Simulation summary

nordenskiöldine (B2CaO6Sn) by DFT (r2SCAN) => lattice thermal conductivity along a at 300 K by the Boltzmann equation in r2SCAN 12.91 W/(m K), lattice thermal conductivity along b at 300 K by the Boltzmann equation in r2SCAN 12.91 W/(m K), lattice thermal conductivity along c at 300 K by the Boltzmann equation in r2SCAN 7.66 W/(m K), free path beyond which half of the heat is carried at 300 K by the Boltzmann equation in r2SCAN 53.9 nm, mean lattice thermal conductivity with one isotope of each element at 300 K by the Boltzmann equation in r2SCAN 11.47 W/(m K), share of the heat-carrying phonons' scattering that is by four-phonon collisions at 300 K by the Boltzmann equation in r2SCAN 4.1 %
monoclinic MnO8Ta2Zn2 (C2/c) by DFT (r2SCAN) => density 7.52 g/cm³, energy above competing phases 8 meV/atom, cohesive energy 5.95 eV/atom